Calculated properties

boron nitride (#187), ultrathin sheet, 3L by rev-vdW-DF2 -> mean distance to the nearest neighbour 1.449 Å, height between the outermost atoms 6.544 Å, mean spacing of the layers 3.272 Å
GeSiO4 (P-421m), (100) surface, 8.7 Å film by GGA-PBE -> mean distance to the nearest neighbour 1.780 Å, distance between the film's outermost nuclei 8.459 Å, shortest distance between two atoms 1.715 Å
epsilon-tantalum mononitride (#189), (10-10) facet, t_film = 12.0 Å by GGA-PBEsol -> mean distance to the nearest neighbour 2.076 Å, distance between the film's outermost nuclei 10.13 Å, shortest distance between two atoms 2.038 Å
HfTaSi2 (R-3m), (11-20) surface, 3.7 Å film by GGA-PBEsol -> mean distance to the nearest neighbour 2.472 Å, distance between the film's outermost nuclei 2.418 Å, shortest distance between two atoms 2.445 Å
alpha-titanium sesquioxide, (10-11) facet, t_film = 8.3 Å by GGA-PBEsol -> mean distance to the nearest neighbour 1.904 Å, distance between the film's outermost nuclei 7.730 Å, shortest distance between two atoms 1.824 Å
ordered Zr0.5Ti0.5O2 (#51), (100) facet, t_film = 3.9 Å by GGA-PBEsol -> mean distance to the nearest neighbour 1.891 Å, distance between the film's outermost nuclei 2.454 Å, shortest distance between two atoms 1.753 Å
LaSO (#64), (110) facet, t_film = 8.0 Å by r²SCAN -> mean distance to the nearest neighbour 2.200 Å, distance between the film's outermost nuclei 7.213 Å, shortest distance between two atoms 2.095 Å
CrCo3O8 (chromium cobalt oxide) (#166), ultrathin sheet, 1-layer slab by PBE+D3(BJ) -> mean distance to the nearest neighbour 1.878 Å, height between the outermost atoms 1.917 Å, lattice constant a 5.627 Å
Pb2SnSe2Te (#139), (110) facet, t_film = 12.2 Å by DFT-LDA -> mean distance to the nearest neighbour 2.865 Å, distance between the film's outermost nuclei 9.480 Å, shortest distance between two atoms 2.811 Å
zinc-blende gallium(III) nitride, (110) facet, t_film = 8.0 Å by GGA-PBEsol -> mean distance to the nearest neighbour 1.902 Å, distance between the film's outermost nuclei 6.441 Å, shortest distance between two atoms 1.844 Å
intermetallic CoCu (#187), (11-20) facet, t_film = 8.6 Å by GGA-PBEsol -> mean distance to the nearest neighbour 2.370 Å, distance between the film's outermost nuclei 7.370 Å, shortest distance between two atoms 2.281 Å
TiNiSi (titanium nickel silicide) (#216), (110) facet, t_film = 7.8 Å by GGA-PBEsol -> mean distance to the nearest neighbour 2.315 Å, distance between the film's outermost nuclei 5.849 Å, shortest distance between two atoms 2.278 Å
Co2NiSi6 (cobalt nickel silicide) (#71), (100) facet, t_film = 7.6 Å by GGA-PBE -> mean distance to the nearest neighbour 2.320 Å, distance between the film's outermost nuclei 5.881 Å, shortest distance between two atoms 2.291 Å
CrNbS2Se2 (#10), ultrathin sheet, 2L by rev-vdW-DF2 -> mean distance to the nearest neighbour 2.429 Å, height between the outermost atoms 9.331 Å, mean spacing of the layers 5.981 Å
Zr2TiC3 (zirconium titanium carbide) (#71), (001) facet, t_film = 4.9 Å by GGA-PBE -> mean distance to the nearest neighbour 2.213 Å, distance between the film's outermost nuclei 3.064 Å, shortest distance between two atoms 2.194 Å
silicon carbide (#194), (11-20) facet, t_film = 4.3 Å by GGA-PBEsol -> mean distance to the nearest neighbour 1.892 Å, distance between the film's outermost nuclei 3.022 Å, shortest distance between two atoms 1.862 Å
HfSiC2, (11-20) film, about 10 Å thick (on the ordered crystal's own axes), with V for the outermost Hf by GGA-PBEsol -> mean distance to the nearest neighbour 1.912 Å, height between the outermost atoms 8.168 Å, distance from a replaced site to the nearest atom of the rest of the film 1.873 Å
NaMo3Se3 (P63/m), (0001) surface, 4.5 Å film by GGA-PBEsol -> mean distance to the nearest neighbour 2.606 Å, distance between the film's outermost nuclei 2.305 Å, shortest distance between two atoms 2.530 Å
L11 PtCu (#166), (10-10) facet, t_film = 6.3 Å by GGA-PBE -> mean distance to the nearest neighbour 2.590 Å, distance between the film's outermost nuclei 5.295 Å, shortest distance between two atoms 2.543 Å
molybdenum (#229), (110) facet, t_film = 11.1 Å by GGA-PBEsol -> mean distance to the nearest neighbour 2.636 Å, distance between the film's outermost nuclei 8.651 Å, shortest distance between two atoms 2.618 Å
Bi2Sb2Se3Te3 (#6), ultrathin sheet, 2L by PBE+D3(BJ) -> mean distance to the nearest neighbour 2.899 Å, height between the outermost atoms 17.29 Å, mean spacing of the layers 9.857 Å
FeCrSi2 (iron chromium silicide) (#4), (001) facet, t_film = 9.0 Å by GGA-PBEsol -> mean distance to the nearest neighbour 2.273 Å, distance between the film's outermost nuclei 8.156 Å, shortest distance between two atoms 2.218 Å
intermetallic Ru2CoCuAl2 (#65), (100) facet, t_film = 6.2 Å by GGA-PBE -> mean distance to the nearest neighbour 2.508 Å, distance between the film's outermost nuclei 4.174 Å, shortest distance between two atoms 2.445 Å
tungsten disulphide (#31), ultrathin sheet, 1-layer slab by PBE+D3(BJ) -> mean distance to the nearest neighbour 2.420 Å, height between the outermost atoms 3.495 Å, lattice constant a 3.166 Å, lattice constant b 5.680 Å
GaAlInP3 (gallium aluminum indium phosphide) (#156), (11-20) facet, t_film = 4.0 Å by GGA-PBEsol -> mean distance to the nearest neighbour 2.326 Å, distance between the film's outermost nuclei 2.705 Å, shortest distance between two atoms 2.282 Å
ordered CoGe0.5Si0.5 (#4), (100) facet, t_film = 8.9 Å by GGA-PBEsol -> mean distance to the nearest neighbour 2.316 Å, distance between the film's outermost nuclei 7.678 Å, shortest distance between two atoms 2.266 Å
Si2C3 (#12), (001) facet, t_film = 16.9 Å by GGA-PBEsol -> mean distance to the nearest neighbour 1.686 Å, distance between the film's outermost nuclei 16.98 Å, shortest distance between two atoms 1.362 Å
CaPbTe2 (calcium lead telluride) (#166), (11-20) facet, t_film = 4.5 Å by GGA-PBEsol -> mean distance to the nearest neighbour 2.994 Å, distance between the film's outermost nuclei 2.451 Å, shortest distance between two atoms 2.983 Å
ordered WS0.5Se1.5 (#10), ultrathin sheet, 2L by PBE+D3(BJ) -> mean distance to the nearest neighbour 2.471 Å, height between the outermost atoms 9.853 Å, mean spacing of the layers 6.392 Å
MgCdSSe (#156), (11-20) facet, t_film = 8.3 Å by r²SCAN -> mean distance to the nearest neighbour 2.459 Å, distance between the film's outermost nuclei 6.671 Å, shortest distance between two atoms 2.365 Å
In2GaAsP2 (#9), (010) facet, t_film = 12.3 Å by r²SCAN -> mean distance to the nearest neighbour 2.434 Å, distance between the film's outermost nuclei 10.86 Å, shortest distance between two atoms 2.318 Å
intermetallic TiW (#65), (010) facet, t_film = 11.3 Å by GGA-PBEsol -> mean distance to the nearest neighbour 2.677 Å, distance between the film's outermost nuclei 9.084 Å, shortest distance between two atoms 2.620 Å